| crystal | symmetry | system | method | calculated band gap [eV] |
|---|---|---|---|---|
| rhombohedral Cd3Zn2Se2Te3 | R3m | - | HSE06 | 1.21 |
| rhombohedral sodium tantalum oxide Na7TaO6 | R3 | - | TASK | 5.49 |
| trigonal GaAl5N5P | P3m1 | - | vdW-DF-cx | 0.00 |
| monoclinic ordered In0.625Al0.375N | Cm | - | HSE06 | 1.56 |
| orthorhombic Rb3K3Hg3Te2Se | Imm2 | at 2 GPa | M08-HX | 4.53 |
| trigonal Al6P3AsSb2 | P3m1 | -0.5% uniaxial strain along [0001] | HSE06 | 0.77 |
| hexagonal Mo2CSi | P63/mmc | - | r2SCAN | 0.00 |
| tetragonal tantalum niobium vanadium carbide Ta3NbV2C6 | P4mm | - | HSE06 | 0.00 |